[DD-r²SCANH] ordered Ga0.75Al0.25P0.25As0.75 (Pmm2), [010] axis strained uniaxially by -0.75%: computed energy gap = 1.94 eV
[hybrid DFT (HSE06)] In5GaP4Bi2 (P3m1): computed energy gap = 0.00 eV
[MS0] diindium pentatelluride (In2Te5) (C2/m), [010] axis strained uniaxially by +2.25%: computed energy gap = 0.75 eV
[r²SCAN+rVV10] ordered Bi2Se0.5Te2.5 (R-3m), uniaxially strained by +1.6% along [1-100], zero transverse strain: computed energy gap = 0.50 eV
[HISS] Sc3Ni6Zn2In (Immm): computed energy gap = 0.00 eV
[optB86b-vdW] Tl4PI (R-3m), in the unit cell of Cs4PI (remark: doubtful: the gap is so narrow that the bands may be crossed or inverted): computed energy gap = 0.02 eV
[r²SCAN+D4] RbSrCaO6I (R3): computed energy gap = 3.42 eV
[EV93] NaYIn2Cl6 (R3): computed energy gap = 4.05 eV